Calculated properties

We ran r2SCAN on the Li–Si complex (Li_Zn–Si_Ga) in InGaZnO4 (IGZO) in P2/m (Ga and Zn ordered in rows, charge 0) and found that its average Bader charge of 2 Ga atoms 4.3 Å from the defect center is 1.93 e and its Q_Zn (Bader, single atom at r = 4.4 Å from the defect centre) is 1.34 e.
We ran r2SCAN on r2SCAN+rVV10 geometries on a Ga atom (in C2H6Ga; bonded to 2 C, and to 2 O of the surface) of the adsorbed product of the step O-H* + GaMe3 → O-GaMe2* + CH4 on β-phase Ga2O3 (010) facet with a hydroxyl layer of 5.8 terminally bound and 5.8 bridge-bonded OH per nm² (coverage 0.73 per nm²) (remark: the product may have lower forms) and found that its Bader charge on Ga in the ground state is 1.50 e, its atoms-in-molecules (AIM) charge on Ga with the core vacancy present and its charge counted is 1.82 e and its Bader electron gain ΔN of the adsorbate in response to core ionization (overestimates the transferred charge) is 0.27.
When S on N's site next to interstitial H in wurtzite GaN in P63mc (charge 0, atom: Ga with 1 H at 1.61 Å, 3 N at 1.95 to 1.96 Å and 1 S at 2.35 Å, 1.6 Å from the defect) is calculated with r2SCAN, the ground-state Bader charge of Ga is 1.55 e and the Δq_Bader(Ga) relative to the pristine bulk is -0.06 e.